1. Zn₂CaSr (Pmc2₁, #26): r²SCAN mass density 3.70 g/cm³, energy relative to competing phases 20 meV/atom, E_coh per atom 1.92 eV per atom, N(E_F) 0.71 per eV per atom
2. Pd₄Ni₃ (C2/m, #12): r²SCAN formation energy 0.03 eV per atom
3. Sn₃Pb₃Mn₁₀(213̄1) (P6̄2m, #189): r²SCAN γ_surf 0.63 J/m^2
4. SnCdCu₂TeSe₃ (Cm, #8): r2SCAN+rVV10 mass density 5.88 g/cm³, energy relative to competing phases 21 meV/atom, E_coh per atom 3.34 eV per atom, N(E_F) 0.00 per eV per atom